Calculated properties

compound & symmetry & system & functional & remark & ¹⁷O C$_Q$ [MHz] & atomic spin population (Voronoi partitioning) [electrons] \\
\hline
ferroelectric orthorhombic HfO$_2$ & - & ($\mathrm{Si_{Hf}}$–$\mathrm{Sc_{Hf}}$) defect complex, charge 0, spin 1/2, about C1 symmetry, nucleus: O with 1 Si at 1.77 Å, 1 Sc at 2.57 Å and 1 Hf at 2.65 Å, with the most spin & r2SCAN on HSE06 geometries & a lower, rearranged state exists; the electron may be partly the host's own & -11.0 & 0.730 \\
theta-Al$_2$O$_3$ & #12 & ($\mathrm{Vac_{O}}$–$\mathrm{N_{O}}$) defect complex, charge 0, spin 1/2, on the O site with 3 Al at a mean 1.83 Å and the O site with 4 Al at a mean 1.93 Å, about Cs symmetry, nucleus: O with 3 Al at 1.76 to 1.89 Å, 3.43 Å from the atom with the most spin, mean of 2 alike & r2SCAN on HSE06 geometries & this charge is never the stable one & 3.42 & 0.019 \\